DFT results

F_O in amorphous In-Zn oxide (In:Zn = 1:3), at an O site originally bonded to Zn at 1.93 Å, Zn at 2.02 Å, Zn at 2.03 Å, In at 2.11 Å, Fermi level at the conduction band minimum, against ½F2 and ½O2
functional: HSE06 hybrid DFT
remark: a learned potential made the glass; not checked against measurements; one site in one model
formation energy (charge +1): -0.72 eV

CH3NC(CH3)N on Cu(111)
functional: rev-vdW-DF2
remark: this method missed its lab check
formation energy (against CH4(g), NH3(g) and H2(g)): 3.57 eV

MoO(OH)Cl2 on Mo(110)
functional: RPBE//rev-vdW-DF2
remark: the same calculation in rev-vdW-DF2 missed its lab check
formation energy (against Mo(s), HCl(g), H2O(g) and H2(g)): -3.18 eV

Si(ads) on Ir(111)
functional: RPBE//rev-vdW-DF2
remark: the same calculation in rev-vdW-DF2 missed its lab check
formation energy (against SiH4(g) and H2(g)): -1.20 eV

adsorbed Si(CH3)2(N(C(CH3)(NCH3))(CH3)) on the Ru(0001) surface
functional: rev-vdW-DF2
remark: this method missed its lab check
formation energy (against CH4(g), NH3(g), SiH4(g) and H2(g)): 1.66 eV

cyclic fragment cyclo[CCCH2CHCHCHCHCH] on the Si-terminated IrSi(011) slab (cell axes b < a < c)
functional: optB88-vdW//rev-vdW-DF2
remark: the same calculation in rev-vdW-DF2 missed its lab check
formation energy (against CH4(g) and H2(g)): 8.76 eV

interstitial N2 in amorphous In-Ga-O (In:Ga = 1:2), at a site beside a void where it rests at charge 0 as an N2 molecule, with N bonded to In at 2.55 Å, and N bonded to Ga at 2.12 Å, Fermi level at the conduction band minimum, against N2 gas
functional: r2SCAN meta-GGA
remark: a learned potential made the glass; not checked against measurements; without dispersion; one site in one model
formation energy (charge 0): 1.81 eV

one N atom replacing one O atom in amorphous In-Ga-Zn oxide (In:Ga:Zn atomic ratio 5:1:6), at an O site originally bonded to Zn at 2.02 Å, In at 2.14 Å, Zn at 2.24 Å, In at 2.36 Å, Fermi level at the conduction band minimum, against ½N2 and ½O2
functional: HSE06 hybrid DFT
remark: a learned potential made the glass; not checked against measurements, and a related check on crystals missed; a single hole may be bound too weakly; one site in one model
formation energy (charge 0): 4.67 eV

adsorbed atomic H on Co/Si-terminated, (100)-oriented CoSi predosed with Cl to a coverage of 8.5 × 10¹⁴ atoms/cm², 1.17 nm² cell
functional: r²SCAN+rVV10//rev-vdW-DF2
remark: the same calculation in rev-vdW-DF2 missed its lab check on clean surfaces; the surface itself rearranges; the slab's lower magnetic state isn't used
formation energy (against H2(g)): -0.22 eV
change in adsorption energy from the clean surface (positive if weaker): 0.06 eV

F on O's site in amorphous In-Ga-Zn oxide (In:Ga:Zn = 2:3:1), at an O site originally bonded to Ga at 1.84 Å, Ga at 1.87 Å, In at 2.07 Å, Fermi level at the conduction band minimum, against ½F2 and ½O2
functional: HSE06 (relaxed in HSE06)
remark: a learned potential made the glass; not checked against measurements; one site in one model; the glass itself moved as HSE06 relaxed it
formation energy (charge +1): -0.27 eV

one N atom replacing one O atom in amorphous In-Ga-Zn oxide (In:Ga:Zn atomic ratio 2:1:1), mean over sites, Fermi level at the conduction band minimum, against ½N2 and ½O2
functional: HSE06 hybrid DFT
remark: a learned potential made the glass; not checked against measurements, and a related check on crystals missed; a single hole may be bound too weakly
formation energy (charge 0): 4.78 eV

CH2CHCHC adsorbed on Si-terminated ZrSi2(021) (axes c < a < b)
functional: rev-vdW-DF2
remark: this method missed its lab check
formation energy (against CH4(g) and H2(g)): 3.75 eV

O vacancy binding two H atoms in amorphous In-Ga-Zn-O (In:Ga:Zn = 1:4:1), mean over sites, Fermi level at the conduction band minimum, against ½O2 and ½H2
functional: HSE06 (relaxed in HSE06)
remark: a learned potential made the glass; not checked against measurements
formation energy (charge +2): 3.72 eV
formation energy (charge 0): 4.01 eV

N_O in amorphous In-Ga oxide (In:Ga = 1:5), at an O site originally bonded to Ga at 1.84 Å, Ga at 1.90 Å, Ga at 1.98 Å, Fermi level at the conduction band minimum, against ½N2 and ½O2
functional: DD-PBE0
remark: a learned potential made the glass; not checked against measurements, and a related check on crystals missed; a single hole may be bound too weakly; one site in one model
formation energy (charge 0): 4.59 eV

an N vacancy near the interface of Si3N4 on the polar faces of Al0.25Ga0.75N, 5.3 Å into the amorphous Si3N4 from interface 2, the N face, (000-1), of Al0.25Ga0.75N against Si3N4, at a site bonded to 3 Si, Fermi level at the VBM of Al0.25Ga0.75N, against N2 molecules
functional: HSE06 hybrid DFT
remark: one site in one model; includes a wider rearrangement of the stack; not checked against measurements
formation energy (charge +2): -3.43 eV
formation energy (charge +1): -1.61 eV

self-trapped holes (a peroxide at charge +2) in amorphous In-Zn oxide (In:Zn = 1:5), on atoms within a few Å of an O site at the top of the valence band, originally bonded to Zn at 1.93 Å, Zn at 1.94 Å, Zn at 1.97 Å, Zn at 2.49 Å, Fermi level at the conduction band minimum, against the perfect film
functional: HISS
remark: a learned potential made the glass; not checked against measurements, and a related check on crystals missed; a single hole may be bound too weakly; one site in one model
formation energy (charge +1): 2.32 eV

CH2CHC(O)CHCHCHCH adsorbed on Ni(111)
functional: rev-vdW-DF2
remark: this method missed its lab check; close to its periodic image, so may depend on the cell's size
formation energy (against CH4(g), H2O(g) and H2(g)): 6.54 eV

SiHBr2(ads) on Si-terminated TiSi2(111), C54 phase
functional: rev-vdW-DF2
remark: this method missed its lab check
formation energy (against HBr(g), SiH4(g) and H2(g)): -2.41 eV

CH3C(N)NCH(CH2)CH2 adsorbed on Al/Co-terminated CoAl(110)
functional: RPBE//rev-vdW-DF2
remark: the same calculation in rev-vdW-DF2 missed its lab check
formation energy (against CH4(g), NH3(g) and H2(g)): 7.04 eV

Ti(N(CH3)2)2(CH3)Cl adsorbed on Al-terminated γ-TiAl(110)
functional: r²SCAN+rVV10//rev-vdW-DF2
remark: the same calculation in rev-vdW-DF2 missed its lab check; the slab's lower magnetic state isn't used
formation energy (against Ti(s), CH4(g), NH3(g), HCl(g) and H2(g)): 0.02 eV

interstitial Cl in amorphous In-Ga-Zn oxide (In:Ga:Zn = 10:1:1), at a site where it rests at charge -1 as a chloride ion, with Cl bonded to Ga at 2.30 Å, In at 2.79 Å, In at 2.90 Å, In at 2.93 Å, Fermi level at the conduction band minimum, against ½Cl2
functional: DD-PBE0
remark: a learned potential made the glass; not checked against measurements; one site in one model; includes a lasting rearrangement of the glass
formation energy (charge -1): -0.68 eV

Pt(acac) adsorbed on Pt(111), acac: acetylacetonate
functional: r²SCAN+rVV10//rev-vdW-DF2
remark: the same calculation in rev-vdW-DF2 missed its lab check
formation energy (against Pt(s), CH4(g), H2O(g) and H2(g)): 5.93 eV

fluorine interstitial (F_i) in amorphous In2O3, at a site where it rests at charge -1 as a fluoride ion, with F bonded to In at 2.15 Å, In at 2.17 Å, Fermi level at the conduction band minimum, against ½F2
functional: HSE06 hybrid DFT
remark: a learned potential made the glass; not checked against measurements; one site in one model
formation energy (charge -1): -2.51 eV

CH adsorbed on Rh(111) precovered with 4.0 CHC per nm², 1.01 nm² cell
functional: optB88-vdW//rev-vdW-DF2
remark: the same calculation in rev-vdW-DF2 missed its lab check on clean surfaces; the surface itself rearranges
formation energy (against CH4(g) and H2(g)): 0.62 eV
change in adsorption energy from the clean surface (positive if weaker): -0.04 eV

an O vacancy near the interface of monoclinic HfO2(001) on amorphous SiO2, 5.9 Å into the monoclinic HfO2 from interface 2, at a site bonded to 3 Hf, Fermi level at the VBM of monoclinic HfO2, against O2 molecules
functional: HSE06 hybrid DFT
remark: one site in one model; not checked against measurements
formation energy (charge +2): -1.49 eV
formation energy (charge +1): 2.30 eV
formation energy (charge 0): 6.48 eV
formation energy (charge -1): 11.88 eV
formation energy (charge -2): 17.44 eV

cyclo-C(CHCH)CHCHCHCH adsorbed on Co(0001)
functional: RPBE//rev-vdW-DF2
remark: the same calculation in rev-vdW-DF2 missed its lab check
formation energy (against CH4(g) and H2(g)): 9.27 eV

F on O's site in amorphous In-Ga oxide (In:Ga = 1:1), at an O site originally bonded to Ga at 1.84 Å, Ga at 1.84 Å, In at 2.18 Å, Fermi level at the conduction band minimum, against ½F2 and ½O2
functional: r2SCAN meta-GGA
remark: a learned potential made the glass; not checked against measurements; one site in one model; in a larger cell the conduction band may take its electrons
formation energy (charge -1): 1.13 eV

CH3N(CH3)CH2CHN(CH3)CH3* on Al/Ni-terminated NiAl(110)
functional: r²SCAN+rVV10//rev-vdW-DF2
remark: the same calculation in rev-vdW-DF2 missed its lab check
formation energy (against CH4(g), NH3(g) and H2(g)): 5.45 eV

one N atom replacing one O atom in amorphous In-Ga-Zn oxide (In:Ga:Zn atomic ratio 3:1:2), at an O site originally bonded to Ga at 1.95 Å, In at 2.08 Å, In at 2.19 Å, In at 2.27 Å, Fermi level at the conduction band minimum, against ½N2 and ½O2
functional: DD-PBE0
remark: a learned potential made the glass; not checked against measurements, and a related check on crystals missed; a single hole may be bound too weakly; one site in one model
formation energy (charge 0): 4.57 eV

WO(OH)Cl2 adsorbed on the Si-terminated (112) surface of tetragonal WSi2
functional: rev-vdW-DF2
remark: this method missed its lab check; the surface itself rearranges
formation energy (against W(s), HCl(g), H2O(g) and H2(g)): -3.34 eV

CH3CH(CH3)NC(CH2)NCH(CH3)CH3 adsorbed on Si-terminated NiSi2(111)
functional: RPBE//rev-vdW-DF2
remark: the same calculation in rev-vdW-DF2 missed its lab check
formation energy (against CH4(g), NH3(g) and H2(g)): 9.05 eV

BHBr on W(110)
functional: r²SCAN+rVV10//rev-vdW-DF2
remark: the same calculation in rev-vdW-DF2 missed its lab check
formation energy (against BH3(g), HBr(g) and H2(g)): -3.55 eV